r2SCAN gives Ca5Ag3 [I4/mcm] a pressure coefficient dω/dp of the highest optical phonon of 7.6 cm-1/GPa, a Grüneisen parameter of the highest-frequency mode of 1.27, a minimum mode Grüneisen parameter for frequencies at or above 50 cm-1 of 0.1 and a B of 32 GPa.